Computed values

[LAK] breithauptite (NiSb) (P6₃/mmc), initial space group P63/mmc: D(E) averaged from about 0.2 eV below to about 0.2 eV above E_F = 0.441 states/eV per atom, average Fermi velocity = 6.672 10⁵ m/s
[r2SCAN+rVV10] CrTiN₂ (P4/mmm), -1.2% (110) biaxial strain: D(E) averaged from about 0.2 eV below to about 0.2 eV above E_F = 0.276 states/eV per atom, average Fermi velocity = 6.413 10⁵ m/s, spin polarization near E_F = -24.58 %, maximum local spin moment = 2.524 μB
[WC] B₂NAs (R3m), keeping the B₂NP lattice: D(E) averaged from about 0.2 eV below to about 0.2 eV above E_F = 0.081 states/eV per atom
[DFT (PBEsol)] Ni₂CaP₂ (I4/mmm), +2.4% uniaxial strain parallel to [001]: D(E) averaged from about 0.2 eV below to about 0.2 eV above E_F = 0.453 states/eV per atom, elastic strain energy = 4.560 meV/atom, tension-positive uniaxial stress = 4.210 GPa
[DFT (PBEsol)] ε-SnAg₃ (Pmmn), +1.6% (010) biaxial strain: D(E) averaged from about 0.2 eV below to about 0.2 eV above E_F = 0.285 states/eV per atom
[DFT (r2SCAN)] W5Mo3 (P2), at 8 GPa: D(E) averaged from about 0.2 eV below to about 0.2 eV above E_F = 0.448 states/eV per atom
[DFT (PBE)] WMo3N2 (Imm2), -1.6% biaxial strain in the (100) plane: D(E) averaged from about 0.2 eV below to about 0.2 eV above E_F = 0.583 states/eV per atom, elastic strain energy = 12.99 meV/atom, half-trace of the in-plane stress tensor (compression negative) = -10.58 GPa
[DFT (PBEsol)] cubic Laves phase Al₂Lu (remark: doubtful): D(E) averaged from about 0.2 eV below to about 0.2 eV above E_F = 0.626 states/eV per atom
[DFT (LDA)] Al₂CuIr (P4/mmm), -3% (100) biaxial strain, out-of-plane dimension fixed: D(E) averaged from about 0.2 eV below to about 0.2 eV above E_F = 0.276 states/eV per atom
[PW91] Heusler Co₂MnSb (remark: doubtful): D(E) averaged from about 0.2 eV below to about 0.2 eV above E_F = 0.346 states/eV per atom, spin polarization near E_F = 24.86 %
[DFT (LDA)] FeSe, 2D sheet (remark: doubtful): D(E) averaged from about 0.2 eV below to about 0.2 eV above E_F = 0.707 states/eV per atom
[DFT (r2SCAN)] MoW₄CAs₄ (P3m1): D(E) averaged from about 0.2 eV below to about 0.2 eV above E_F = 0.395 states/eV per atom
[WC] Heusler MnCo2Si (Fm-3m): D(E) averaged from about 0.2 eV below to about 0.2 eV above E_F = 0.303 states/eV per atom, average Fermi velocity = 5.132 10⁵ m/s, spin polarization near E_F = 98.42 %, maximum local spin moment = 2.865 μB; vs measured: ordered moment = 3.6 μB (L21, for Mn)
[DFT (LDA)] Si₇C (P4̄3m): D(E) averaged from about 0.2 eV below to about 0.2 eV above E_F = 0.063 states/eV per atom
[DFT (PBEsol)] Ba₂Ag₂PBi (P6̄m2), +1.5% (112̄0) biaxial strain (remark: doubtful): D(E) averaged from about 0.2 eV below to about 0.2 eV above E_F = 0.102 states/eV per atom
[WC] VSnSe4, sheet, -1% uniaxial strain in its plane, at right angles to a shortest lattice vector: D(E) averaged from about 0.2 eV below to about 0.2 eV above E_F = 0.471 states/eV per atom
[DFT (r2SCAN)] SnAlPtMn (F4̄3m), keeping the MnNiAlSn lattice: D(E) averaged from about 0.2 eV below to about 0.2 eV above E_F = 0.448 states/eV per atom, average Fermi velocity = 3.577 10⁵ m/s, spin polarization near E_F = -25.80 %, maximum local spin moment = 3.781 μB
[DFT (PBE)] Ca2CoVO6 (P4/mmm): D(E) averaged from about 0.2 eV below to about 0.2 eV above E_F = 0.429 states/eV per atom, spin polarization near E_F = -65.68 %
[DFT (PBEsol)] Ta₂CO (P6̄m2): D(E) averaged from about 0.2 eV below to about 0.2 eV above E_F = 0.042 states/eV per atom
[DFT (PBE)] NbTaTiC₃ (P3m1): D(E) averaged from about 0.2 eV below to about 0.2 eV above E_F = 0.315 states/eV per atom
[optB88-vdW] CrTaN₂ (Imm2): D(E) averaged from about 0.2 eV below to about 0.2 eV above E_F = 0.581 states/eV per atom, average Fermi velocity = 2.607 10⁵ m/s
[vdW-DF-C09] MoTiSe₄ (P3̄m1): D(E) averaged from about 0.2 eV below to about 0.2 eV above E_F = 0.367 states/eV per atom
[DFT (PBE)] Ca2TiMnO6 (P4/mmm) (remark: not the ground state; doubtful): D(E) averaged from about 0.2 eV below to about 0.2 eV above E_F = 0.040 states/eV per atom, spin polarization near E_F = 73.68 %
[DFT (PBEsol)] HfSnSe2Te2, sheet, +2% uniaxial strain in its plane, at right angles to a shortest lattice vector: D(E) averaged from about 0.2 eV below to about 0.2 eV above E_F = 0.260 states/eV per atom, elastic strain energy = 3.018 meV/atom, 2D uniaxial stress σ (positive in tension) = 0.962 N/m